compound  space group  method  result
Co8 Mn3 Si5  Pm-3m, cubic  DFT-r2SCAN  mean Bader basin volume (Mn) 9.5 Å³; mean Bader basin volume (Co) 11.2 Å³; mean Bader basin volume (Si) 11.0 Å³
Ca4Pt2Zn3  C2/m  DFT-r2SCAN  electrons per atom (filled shells, Pt 5d) 9.5; band centre from the Fermi level (filled shells, Pt 5d) -3.31 eV; electrons per atom (filled shells, Zn 3d) 10; band centre from the Fermi level (filled shells, Zn 3d) -7.34 eV
Cs2 La1 Np1 Se4  P-3m1, trigonal  r²SCAN+rVV10  site moments (Np) 3.76 μB
Tl2ThSnTe4  P2/m  DFT-r2SCAN  r2SCAN gap without the coupling 0.99 eV
Cr2RhIr  Cmmm  DFT-r2SCAN  sizes of spin moments (with spin-orbit coupling, Cr) 2.77 μB
As1 In2 P1  I-42d, tetragonal  r²SCAN+rVV10  mean Bader basin volume (In) 22.4 Å³; mean Bader basin volume (As) 32.4 Å³; mean Bader basin volume (P) 29.9 Å³
Ga8 Mg3 Sr3  Immm, orthorhombic  DFT-r2SCAN  formation energy -0.4 eV/atom
NaYUS4  Imma  r²SCAN+rVV10  distance to the next valence band of its spin 0.09 eV
Hf1 Pa1 Se4  C2/m, monoclinic  r²SCAN+rVV10 shifted to the HSE06 gap  refractive index at long wavelengths 2.76; electronic permittivity 7.63; refractive index at 589 nm 2.42; birefringence at long wavelengths 0.513; birefringence at 589 nm 0.281; onset of direct absorption at 1 per μm 1.52 eV
Ca7 Mn7 O21 Sr1 Ti1  P1, triclinic  r²SCAN+U  nearest neighbours (Ti–O) 1.79 Å; nearest neighbours (Mn–O) 1.88 Å; nearest neighbours (Ca–O) 2.25 Å; nearest neighbours (Sr–O) 2.48 Å
Cu1 S3 Sc2 Se1  R-3m, rhombohedral  DFT-r2SCAN  electrons per atom (filled shells, Cu 3d) 9.6; band centre from the Fermi level (filled shells, Cu 3d) -1.77 eV; electrons per atom (filled shells, Sc 3d) 1.6; electrons per atom (filled shells, Se 4p) 4.7; band centre from the Fermi level (filled shells, Se 4p) -2.08 eV; electrons per atom (filled shells, S 3p) 4.8
In1 K6 O4  P6_3mc, hexagonal  DFT-r2SCAN  interband ε2 (3 eV) 0.11; interband ε2 (5 eV) 1.2